Calculations on cubic BAs with HSE06@PBE yield a theoretical smallest direct gap of 4.101 eV. In experiments on it, the smallest direct gap is 4.12 eV (298 K, ellipsometry). With DFT (LDA), we obtain for a neutral interstitial O atom (O_i) in tetragonal WSi2 (I4/mmm, tetragonal) (27 atoms per supercell) a density of states within about 0.4 eV of the Fermi level of 0.193 states/eV per atom. Calculations on the (100) face of Li2GeO3 (Cmc21, orthorhombic) (slab thickness = 4.8 Å) with SevenNet-l3i5 (machine-learned potential) yield a surface energy of 0.57 J/m2. Calculations on hexagonal close-packed Pb with DFT (LDA) yield a density of states within about 0.2 eV of the Fermi level of 0.508 states/eV per atom and a mean Fermi velocity of 12.29 10⁵ m/s. With DFT-PBE, we obtain for Hf8C5 (hafnium carbide) (R-3m, rhombohedral) a density of states within about 0.4 eV of the Fermi level of 0.394 states/eV per atom. Calculations on WAsBr (Pm, monoclinic) with PBE+D3(BJ) yield a volume of 20.3 Å³/atom. Calculations on AlGa3P3As (Amm2, orthorhombic) with DFT-PBEsol yield an energy of mixing from Ga4P3As and Al4P3As in the Amm2 structure of -1.529 meV/atom. Calculations on Bi2Sb2Se3TeS2 (Pm, monoclinic) with PBE+D3(BJ) yield a volume of 27.3 Å³/atom.